DFT results

Crystal, Case, Method, Ge 4p contribution to the orbital occupied by the extra electron in the fragmented anion [%], Spatial extent (rms radius) of the excess-electron orbital in the fragmented anion [Å]
gaseous GeH2(PH3), name: dihydrido(phosphine)germanium, ωB97M-V//ωB97X-D3(BJ), 95, 2.2